Calculated properties

Formula; Space group; Method; Atomic volume [Å³/atom]
La2AsTe; P4/mmm; r²SCAN+rVV10; 31.6
Gd3Mn2C6; P63/m; DFT-r2SCAN; 13.2